First-principles data

At the DFT (r2SCAN) level, a Ga atom (bonded to 4 O; 3.95 Å from the defect) at an O vacancy holding one H (charge -1; as H on metal; the missing O was bonded to 1 Ga and 3 Zn; nearest metals Zn at 1.3 Å, Ga at 1.7 Å, Zn at 2.0 Å, Zn at 2.1 Å and Zn at 3.2 Å) in amorphous Ga-Zn oxide (Ga:Zn = 1:2) (remark: such values missed their lab check; a learned potential made the glass; it may ionize in a larger cell; metals trap two of the electrons, and in HSE06 such forms are almost never as stable as charge +1) shows a quadrupole coupling C_Q of ⁷¹Ga of 15.9 MHz and a field-gradient asymmetry η of 0.71.
According to DFT (r2SCAN), SiO₂ (011̄2) in P3₁21, no. 152 (α-quartz structure, 16.0 Å slab, relaxed in the 1×1 cell, cut between atomic planes 0.23 Å apart, with O outermost on one side and Si on the other, on the side cut with O outermost, for the O atom 0.12 Å below the outermost atom) (remark: a lower magnetic state may have been missed; may depend on the slab's thickness; the slab may have begun to change phase, so it may depend on the thickness; the clean faces are a reconstruction, which may need heat to form; the indices depend on the axes' setting, which may be turned 180° about c from the usual one) has an outward displacement from the bulk site of -1.04 Å, a lateral displacement from the bulk site of 0.10 Å, a Bader charge of -1.62 e and a shortest O-Si distance of 1.628 Å.
According to PBEsol + harmonic transition-state theory on rescaled r2SCAN geometries and vibrations, interstitial carbon diffusion in Al₃Ru₂ in I4/mmm, no. 139 (fastest direction: [001], at 1 bar CH₄ and 1 bar H₂, dilute limit, compound formation neglected) (remark: not checked against measurements) has a log10 of the permeability in atoms/(m s) (100 °C) of -31.6, a log10 of the permeability in atoms/(m s) (400 °C) of -5.0 and a log10 of the permeability in atoms/(m s) (800 °C) of 7.6.
At the B3LYP-D4/C-PCM with no outer waters level, the aqueous [Bi(NH₂OH)₂(H₂O)₆]³⁺ ion (distorted dodecahedral, singlet, ligand bound by 2 O on N, protonated at amine N ×2; ligand, in any protonation state: hydroxylamine) shows a highest harmonic wavenumber of 3835 cm-1.
At the DFT (r2SCAN) level, an In dangling bond (backed by two As and one O) near the interface of HfO2 on In-terminated InAs(001) (0.3 Å into the InAs from interface 1, the upper cation-terminated (001) face of InAs against HfO2, total charge +1, reaction: In-H → bare In + H in a nearby bond) (remark: one path at one site in one model; the bonds that change differ from those named; not checked against measurements) shows a reverse barrier of 0.36 eV.
According to LAK on r2SCAN geometries, an In atom (bonded to 5 O; 3.69 Å from the defect) at interstitial H (charge -1; as H on metal; nearest metals Ga at 1.8 Å, In at 1.9 Å, In at 3.0 Å, In at 3.6 Å and In at 3.7 Å) in a-InGaO (In:Ga = 1:1) (remark: such values missed their lab check, which had only other elements; a learned potential made the glass; usually not the lowest form at this charge; includes a lasting rearrangement of the glass) has a quadrupole coupling C_Q of ¹¹⁵In of 241 MHz.
According to PBEsol on rescaled r2SCAN geometries, a free-standing 2.04 nm diameter [100] nanowire of MoSi2 in I4/mmm (78 atoms per repeat, as Mo26Si52) (remark: not checked against measurements) has an excess energy over the bulk crystal (0 K) of 0.460 eV/atom and an excess energy per nominal surface area (0 K) of 2.82 J/m².
According to HSE06 on r2SCAN geometries, an O atom (bonded to 4 Zn; 2.67 Å from the defect) at interstitial H (charge -1; as H on metal; nearest metals Zn at 1.7 Å, Zn at 1.7 Å, Zn at 1.9 Å, Zn at 3.1 Å and Zn at 3.2 Å) in a-InZnO (In:Zn = 1:5) (remark: such values missed their lab check; a learned potential made the glass; usually not the lowest form at this charge) has a quadrupole coupling C_Q of ¹⁷O of -2.24 MHz.